DFT results

At the rev-vdW-DF2 level, SiH3Cl on p(2×2)-O/Ru(0001), 0.25 ML O in hcp hollows (molecular adsorption, coverage 0.99 nm⁻²) (remark: at best metastable, as a reacted form is lower in r2SCAN+rVV10) shows a shortest Cl_ads–Ru_surf bond distance of 2.57 angstrom.
At the rev-vdW-DF2 level, Cl* on clean RuAl(110) (coverage of 1.00 × 10¹⁴ cm⁻²) shows a shortest Cl_ads–Ru_surf bond distance of 2.50 angstrom.